Computed values

amorphous InGaZnO4, O atom (bonded to 1 In, 1 Ga and 2 Zn at 1.82 to 2.20 Å), quenched sample no. 7, free of defects | HSE06 on r2SCAN geometries (remark: such values missed their lab check; a learned potential made the glass) | C_Q(¹⁷O): 3.41 MHz